Calculated properties

formula; space group; theory; remark; result
RbNaCoMnSe3; P-1; r²SCAN; -; "maximum on-site magnetic moment 4.09 Bohr magnetons; μ0M 0.00 T; FM stabilisation energy against the most favourable competing order -175 meV per magnetic atom"
CuCo₂FeO₅; C2/m; r2SCAN+U; -; "maximum on-site magnetic moment 3.91 Bohr magnetons; μ0M 0.00 T; FM stabilisation energy against the most favourable competing order -84 meV per magnetic atom"
Ca3Ru; Cmcm; r²SCAN; -; "maximum on-site magnetic moment 0.16 Bohr magnetons; μ0M 0.00 T; abs(P(EF)) 0.00 %; FM stabilisation energy against the most favourable competing order -37 meV per magnetic atom"
CoBe; Pm-3m; r²SCAN; the magnetic order is undecided; "maximum on-site magnetic moment 0.51 Bohr magnetons; μ0M 0.31 T; abs(P(EF)) 64 %; FM stabilisation energy against the most favourable competing order 3 meV per magnetic atom"
Li₄Mn₈Fe₃AlO₁₆; P4̄m2; HSE06; -; "maximum on-site magnetic moment 4.01 Bohr magnetons; μ0M 0.15 T; FM stabilisation energy against the most favourable competing order -202 meV per magnetic atom"
BaCo4Pt2; C2/m; r²SCAN; the magnetic order is undecided; "maximum on-site magnetic moment 1.99 Bohr magnetons; μ0M 0.70 T; abs(P(EF)) 56 %; FM stabilisation energy against the most favourable competing order 0.0 meV per magnetic atom"
Mn₂Au₃Sb₃; R3m; r2SCAN+rVV10; -; "maximum on-site magnetic moment 4.27 Bohr magnetons; μ0M 0.54 T; abs(P(EF)) 5 %; FM stabilisation energy against the most favourable competing order 13 meV per magnetic atom"
ReBrCl₃; Pbca; r2SCAN+rVV10; -; "maximum on-site magnetic moment 1.63 Bohr magnetons; FM stabilisation energy against the most favourable competing order -12 meV per magnetic atom"